DFT results

1. orthorhombic Ga2Sc5Te in Fmmm, no. 69, zinc dopant on a gallium site (Zn(Ga)), site fraction 1/8: TM (remark: doubtful: it includes the strain energy of another functional's geometry) substitution energy 0.84 eV
2. MoPt6Pd in P4/mmm, Cu substituting for Pt (next to 4 Pd and 8 Pt), 1 in 24: r2SCAN+rVV10 density of states within about 0.4 eV of the Fermi level 0.931 states/eV per atom
3. cubic CuMn5S8 in F-43m, no. 216, neutral missing sulfur atom (V(S)) (next to 1 Cu and 3 Mn), 28-atom simulation cell: PBEsol+DMFT largest lasting moment of a d shell in the paramagnet 3.637 μB, largest instantaneous moment of a d shell 3.804 μB
4. trigonal CdSTe2Zn2 in P3m1, no. 156: PBEsol+D3(BJ) (remark: doubtful: it includes the strain energy of another functional's geometry) energy of formation -0.32 eV per atom
5. cubic Ba2MgO6Se in Fm-3m, no. 225, neutral missing magnesium atom (V(Mg)), 40-atom simulation cell, with respect to the elemental phases: r²SCAN defect formation energy 7.11 eV
6. ZrPtSe2Te2 in P3m1, neutral Zr vacancy (next to 6 Se), 36-atom cell, from the pure elements: rev-vdW-DF2 (remark: doubtful: it includes the strain energy of another functional's geometry) defect formation energy 5.84 eV
7. Zr2N2Te in P-3m1, neutral N vacancy, 30-atom cell, from the pure elements: LDA (remark: doubtful: it includes the strain energy of another functional's geometry) defect formation energy 3.62 eV
8. tetragonal Cr2Mo2TaVW2 in P-4m2, no. 115: PBEsol volume 14.4 Å³ per atom
9. trigonal AuBi3Cu5Sn3 in P3m1, no. 156, neutral antisite gold on the tin sublattice (Au(Sn)) (site 2 of 3), 36-atom simulation cell, with respect to the elemental phases: PBEsol defect formation energy 0.59 eV
10. trigonal MoS3SeW in P-3m1, no. 164, bromine dopant on a sulfur site (Br(S)) (site 2 of 3), site fraction 1/18: TASK (remark: doubtful: the moment doesn't fit the electron count, so bands are partly filled on this k-mesh) net spin moment of the cell 0.635 μB, largest spin moment on one atom 0.163 μB
11. GaBAs2 in P3m1, (11-20) surface, 14.6 Å film: HSE06 calculated band gap 0.61 eV
12. monoclinic CuSi3Y in P2/m, no. 10, (100) surface, 7.9 Å thick layer: OFR2 density of states within about 0.2 eV of the Fermi level 0.306 states/eV per atom
13. tetragonal BaLi2SiTe4 in I-42m, no. 121, (100) surface, 11.2 Å thick layer: HSE06 surface energy 0.28 J/m²
14. orthorhombic CuF2MnO2 in Cmmm, no. 65: r2SCAN+rVV10 volume 11.1 Å³ per atom
15. monoclinic Cl3Ti in C2/c, no. 15, 2D sheet, 2 monolayers: rVV10 calculated band gap 0.00 eV
16. orthorhombic AsCaMgSbSr in Cmc2_1, no. 36: PBEsol+D3 calculated band gap 0.95 eV